Crystal; System; Theory; Remark; Mean length of the stretching bonds [Å]
alpha-cristobalite SiO₂ (101) surface carrying 4.9 × 10¹⁴ single silanols/cm²; band of the antisymmetric Si-Cl stretch of Cl bonded to Si (2 modes per cell) at the reacting site after the step O-SiMe3* + SiCl4 → O-SiCl3* + SiMe3Cl (earlier: SiMe3(NMe2) binds at O-H and loses NMe2 as HNMe2), lateral cell size 1.6 nm²; GGA-PBEsol; the product may have lower forms; 2.031